Calculated properties

| formula | system | method | remark | energy change from the stoichiometric interface (relative to O2 at 0 K, uncorrected) [eV per O removed] |
|---|---|---|---|---|
| shorted metal-ferroelectric-metal structure of Pca2_1 Hf0.5Zr0.5O2(001) with W(110) as top and bottom electrodes | 8 cation planes thick, ordered alloy, bcc W strained to fit the film, abrupt single-domain model, polarization counted from cubic fluorite, with 1/2 O removed for each outermost cation at its top interface, polarized away from the top interface | r2SCAN+rVV10 | not checked against measurements; includes any change in the interface's reconstruction | 4.48 |